r2SCAN on r2SCAN+rVV10 geometries predicts that hexagonal 2H-MoTe2 (P63/mmc) with Mo sites 3.12% occupied by Re (4.1×10²⁰ dopants/cm³) (bulk layered host, neutral dopants in periodic supercell geometry, lattice held at undoped r2SCAN+rVV10 values, site sym. mm2, w/o SOC) (remark: not checked against measurements; another form is close in energy, and other methods may prefer it) has an energy of the conduction valley at K relative to the band edge in the undoped host of 0.139 eV, a change upon doping in the energy offset of the K conduction valley from the CBM of -0.005 eV, an energy separation of the K valence valley below the VBM in the pristine host of 0.071 eV and a change on doping in the depth of the valence valley at K below the valence band edge of -0.007 eV.